Calculated properties

* Fe$_{2}$(C$_{2}$O$_{4}$)(HPO$_{4}$)$_{2}$·2H$_{2}$O (P$\bar{1}$): r2SCAN+U+rVV10 density 2.70 g/cm³, ΔE vs. competing phases 31 meV per atom
* Ag$_{3}$V$_{4}$O$_{12}$ (P2/c): r²SCAN (remark: the magnetic order is undecided) total magnetic moment per atom 0.05 μB per atom
* Sc3Sb2Se (P-3m1): r²SCAN density 5.34 g/cm³, ΔE vs. competing phases 24 meV per atom, cohesive energy 4.63 eV per atom, DOS at the Fermi level 0.33 per eV per atom
* AuSc$_{7}$Hf$_{16}$N$_{16}$ (Fmmm): r²SCAN incompressibility 169 GPa
* Mn$_{3}$Co$_{4}$Ge (I4/mmm), (110) face: RPBE surface energy 2.07 J m-2
* Sr$_{5}$Au$_{2}$O$_{8}$ (I4/mmm), face: (0 0 1): r²SCAN surface energy γ of the (001) face with its energetically favored termination 1.02 J m-2, Φ_(001) (most stable termination) 3.81 eV
* KNa$_{2}$P$_{3}$O$_{9}$ (P$\bar{1}$): r²SCAN incompressibility 34 GPa
* Ag4SiO4 (P42/n): an optimally tuned hybrid (PBE-based, with a spin-orbit correction) calculated direct–fundamental bandgap difference (optimally tuned hybrid functional) 0.30 eV
* HfAu2Zn (Fm-3m), neutral Zn vacancy: r²SCAN change in total supercell magnetisation on introducing a vacancy 0.00 μB
* Mo27C26 (P-6m2), no spin: r²SCAN density 8.65 g/cm³, cohesive energy 6.73 eV per atom, DOS at the Fermi level 0.224 per eV per atom
* In$_{12}$RuV$_{3}$O$_{28}$ (Imm2), element: Ru: r²SCAN principal EFG component V$_{zz}$ at Ru -9.01 10²¹ V/m², asymmetry parameter of the electric field gradient at the ruthenium site 0.20, quadrupole coupling of ¹⁰¹Ru 100.24 MHz, frequency of ¹⁰¹Ru's highest NQR line 29.83 MHz
* Hf6FeAl2 (P-62m): r²SCAN density 11.18 g/cm³, ΔE vs. competing phases 13 meV per atom, cohesive energy 5.82 eV per atom, DOS at the Fermi level 0.88 per eV per atom
* Lu$_{8}$CoGe$_{3}$O$_{20}$ (P1): HSEsol site magnetic moment (max.) 3.06 μB, μ$_{0M}$ 0.00 T, energy advantage of parallel spin alignment over the best alternative arrangement -1 meV per magnetic atom
* Ni$_{7}$TiO$_{16}$ (P$\bar{3}$m1): r2SCAN+U+rVV10 density 5.01 g/cm³, ΔE vs. competing phases 199 meV per atom
* TiVC2 (C2/m), no spin: r²SCAN density 5.38 g/cm³, cohesive energy 6.90 eV per atom, DOS at the Fermi level 0.378 per eV per atom
* Li$_{2}$SrCoO$_{4}$ (I$\bar{4}$2m): r²SCAN density 3.97 g/cm³, ΔE vs. competing phases 43 meV per atom, cohesive energy 4.64 eV per atom
* ZrAsTe (Immm): r2SCAN+rVV10 surface energy of the most stable facet and termination 0.54 J m-2
* Ge5As2Te8 (C2): HSE calculated direct gap E$_{g}$^dir 0.55 eV, calculated E$_{gap}$ with SO coupling 0.43 eV
* perovskite SmScO$_{3}$: r²SCAN formation energy -3.83 eV per atom
* Bi2MgSn (I-42d, No. 122), (101) surface plane: r2SCAN+rVV10 surface energy 0.54 J m-2
* La$_{11}$Ni$_{4}$In$_{9}$ (Cmmm): r²SCAN atomic volume 27.2 Å3/atom
* Ba$_{5}$Ru$_{2}$O$_{9}$(O$_{2}$) (C2/c): r²SCAN density 6.34 g/cm³, ΔE vs. competing phases -27 meV per atom, cohesive energy 5.27 eV per atom
* CaHf$_{3}$N$_{4}$ (Cmmm), (021) face: RPBE (remark: on (021), with the saddle 0.24 eV below the gas) activation barrier E$_{a}$ for dissociating gaseous H$_{2}$O on the surface, calculated with the RPBE functional 0.00 eV
* Ge$_{4}$Te$_{3}$Se (R3m): r2SCAN+rVV10 incompressibility 38 GPa
* Y$_{7}$V$_{8}$AsO$_{32}$ (I$\bar{4}$): r²SCAN density 4.79 g/cm³, ΔE vs. competing phases 59 meV per atom, cohesive energy 6.40 eV per atom
* Sc2BiTe (P63/mmc): r2SCAN+rVV10 atomic volume 26.1 Å3/atom
* Ti$_{3}$N (R$\bar{3}$c): r²SCAN surface energy of the most stable facet and termination in the N-rich limit 2.20 J m-2, work function of the most stable termination of the lowest-energy surface in the N-rich limit 3.59 eV
* Sr7Mo4O19 (C2/m): r²SCAN total magnetic moment per atom 0.00 μB per atom
* La$_{4}$YTe$_{7}$ (C2/m): r2SCAN+rVV10 modulus of rigidity (G) 22 GPa, Young modulus 57 GPa
* Hf$_{3}$CN$_{2}$ (P$\bar{3}$m1): r²SCAN total magnetic moment per atom 0.00 μB per atom
* β-CuSCN (R3m): HSE formation energy 0.13 eV per atom
* WSb$_{2}$O$_{6}$ (Fmm2): r2SCAN+rVV10 modulus of rigidity (G) 48 GPa, Young modulus 116 GPa